With r²SCAN, we obtain for Sb substituting for Si at the coincidence interface of Si-terminated NiSi2(111) with Si-terminated 3C-SiC(111) (substituting for Si 1.1 Å from the interface plane, one solute atom per 1.13 nm², matched at 9:13 surface cells, rotated by 13.9°, SiC strained by 2.9% and 2.9%) (remark: not checked against measurements; an idealized interface, with no sites tried inside the SiC) a segregation energy from a substitutional site in bulk NiSi2 (negative if bound) of -0.48 eV. With r²SCAN, we obtain for the Mg_Ni substitution at the CSL Σ5 (310)[001] symmetric tilt boundary in CaF2-structured NiSi$_2$ (Ni substitutional site, 0.2 Å off the boundary plane, 1 solute/0.92 nm²) (remark: not checked against measurements) a segregation energy from a substitutional site in bulk NiSi2 (negative if bound) of -3.05 eV.